DFT results

According to r²SCAN+U, rubidium copper oxide (Rb3CuO2) (space group P4_12_12, #92) has a ΔH_f of -1.18 eV/atom.
According to PBEsol, intermetallic Sc3Zr4Tc16Al (space group P3m1, #156) has a ΔH_f of -0.28 eV/atom.
According to r2SCAN, zirconium tin oxide (ZrSn3O8) (space group P2/c, #13) has a ΔH_f of -2.31 eV/atom.
At the PBE0 level, rubidium scandium niobium oxide (RbSc2NbO6) (space group C2/m, #12) shows a ΔH_f of -3.11 eV/atom.
According to r2SCAN, CdAsP (space group I2_12_12_1, #24) has a ΔH_f of -0.15 eV/atom.
At the r²SCAN+rVV10 level, potassium neodymium indium telluride (K3Nd4InTe8) (space group R-3m, #166) shows a ΔH_f of -1.54 eV/atom.
At the r²SCAN+rVV10 level, PbSe2 (lead diselenide) (space group I4/mcm, #140) shows a ΔH_f of -0.42 eV/atom.
At the r2SCAN level, sodium scandium silicide (NaScSi) (space group P4/nmm, #129) shows a ΔH_f of -0.31 eV/atom.
At the r2SCAN level, thorium ruthenium phosphide (ThRu2P2) (space group Pnma, #62) shows a ΔH_f of -1.14 eV/atom.
At the r²SCAN+rVV10 level, Hf3GaInN3SeBr (space group P-3, #147) shows a ΔH_f of -1.52 eV/atom.
According to HSE06+D3, GaTeI (space group Pnnm, #58) has a ΔH_f of -0.48 eV/atom.
According to r2SCAN, V3BN (space group Pnma, #62) has a ΔH_f of -0.82 eV/atom.
According to r²SCAN+U+rVV10, nickel chromium oxide (Ni6CrO8) (space group Fm-3m, #225) has a ΔH_f of -1.35 eV/atom.
At the r2SCAN level, magnesium beryllium sulfide (Mg3BeS4) (space group R3m, #160) shows a ΔH_f of -1.45 eV/atom.
According to r²SCAN+U, V6PtHgBa10O24 (space group P-6, #174) has a ΔH_f of -2.83 eV/atom.
At the rev-vdW-DF2 level, hafnium selenide (HfSe5) (space group Pmmn, #59) shows a ΔH_f of -0.66 eV/atom.
At the r²SCANh level, thallium lanthanum selenide (TlLaSe2) (space group R-3m, #166) shows a ΔH_f of -1.72 eV/atom.
At the PBEsol level, Nb2ON2F (space group Cmmm, #65) shows a ΔH_f of -1.90 eV/atom.
According to r²SCAN+rVV10, lithium titanium nickel germanide (Li4Ti4Ni5Ge5) (space group I-4, #82) has a ΔH_f of -0.61 eV/atom.
At the r²SCAN+rVV10 level, cadmium selenide (CdSe2) (space group Pnnm, #58) shows a ΔH_f of -0.43 eV/atom.
According to r²SCAN+rVV10, Cs2Si2Te5 (space group P213) has a ΔH_f of -0.59 eV/atom.
According to r²SCAN+rVV10, Cd4K10Si4O17 (space group R3c, #161) has a ΔH_f of -2.15 eV/atom.
According to r2SCAN, nickel rhodium oxide (NiRhO3) (space group R-3, #148) has a ΔH_f of -1.01 eV/atom.
At the r2SCAN level, α-MoB2 (space group P6/mmm) shows a ΔH_f of -0.27 eV/atom. Measurements on it find a formation enthalpy of -96.2 kJ/mol (hexagonal, 298 K).